Calculated properties

LaMg₉Rh₂ in I4₁/amd, tetragonal was studied in DFT-r2SCAN, where its EFG V_zz (La) equals -2.64 ×10²¹ V/m², its (V_xx − V_yy)/V_zz at the La site equals 0.00, its modulus of the lanthanum nuclear quadrupole coupling e²Qq/h equals 13.2 MHz, its position of the highest-frequency peak in the lanthanum NQR spectrum equals 2.82 MHz, its EFG V_zz (Rh) equals -3.97 ×10²¹ V/m² and its (V_xx − V_yy)/V_zz at the Rh site equals 0.44.
SrAlSi in P6₃/mmc, hexagonal was studied in DFT-r2SCAN, where its EFG V_zz (Al) equals 0.63 ×10²¹ V/m², its (V_xx − V_yy)/V_zz at the Al site equals 0.00, its modulus of the aluminum nuclear quadrupole coupling e²Qq/h equals 2.25 MHz, its position of the highest-frequency peak in the aluminum NQR spectrum equals 0.675 MHz, its EFG V_zz (Si) equals 0.35 ×10²¹ V/m² and its (V_xx − V_yy)/V_zz at the Si site equals 0.00.
La₃Co₃Ag in P6₃/m, hexagonal was studied in DFT-r2SCAN, where its EFG V_zz (La) equals 11.5 ×10²¹ V/m², its (V_xx − V_yy)/V_zz at the La site equals 0.28, its modulus of the lanthanum nuclear quadrupole coupling e²Qq/h equals 57.3 MHz, its position of the highest-frequency peak in the lanthanum NQR spectrum equals 12.2 MHz, its EFG V_zz (Co) equals 1.58 ×10²¹ V/m² and its (V_xx − V_yy)/V_zz at the Co site equals 0.87.
Within r2SCAN+rVV10, KTlTeCl6 in P-31c is found to have an EFG V_zz (Te) of 0.52 ×10²¹ V/m², a (V_xx − V_yy)/V_zz at the Te site of 0.00, an EFG V_zz (Cl) of 17.3 ×10²¹ V/m², a (V_xx − V_yy)/V_zz at the Cl site of 0.15, a modulus of the chlorine nuclear quadrupole coupling e²Qq/h of 34.1 MHz and a position of the highest-frequency peak in the chlorine NQR spectrum of 17.1 MHz.